formula, space group, functional, vibrational free energy (50 K) [meV/atom], vibrational free energy (100 K) [meV/atom], vibrational free energy (200 K) [meV/atom], vibrational free energy (298 K) [meV/atom], vibrational free energy (600 K) [meV/atom], vibrational free energy (1000 K) [meV/atom]
Ca6N2Te3, R-3c, r²SCAN+rVV10, 36, 33, 15, -13, -141, -369
AgIrCl2F4, C2/m, r2SCAN, 43, 38, 20, -8, -134, -359
BaSbAsO6, P312, r2SCAN, 72, 70, 61, 44, -40, -207
FeAl (iron monoaluminide), P4/mmm, r2SCAN, 45, 44, 32, 11, -94, -292
La2SnO2S3, Pnma, r2SCAN, 41, 38, 22, -4, -124, -342
Cs4RuO4, C2/m, r²SCAN+rVV10, 37, 30, 7, -27, -171, -420
BeO (beryllium oxide), F-43m, r2SCAN, 118, 118, 116, 112, 72, -30
YZrO3, C2, r2SCAN, 60, 59, 50, 33, -55, -229
Ti2Pd2GaBi, I-42d, r2SCAN, 30, 26, 7, -23, -157, -395
Ca4AsPO, I4mm, r2SCAN, 37, 34, 18, -9, -133, -355
K4Be3O5, C2/c, r2SCAN, 72, 70, 58, 39, -55, -234
HfNF, P21/c, r2SCAN, 63, 61, 50, 32, -61, -241
TlPTeO5, P-1, r2SCAN, 73, 69, 55, 33, -67, -254
Mn(N2H4)(SO4), Pccn, r2SCAN, 175, 173, 166, 154, 92, -32
BaCoRuO6, P312, r²SCAN+U, 69, 67, 57, 40, -47, -218
beta-vanadium pentoxide, -, r²SCAN+rVV10, 79, 78, 71, 57, -19, -174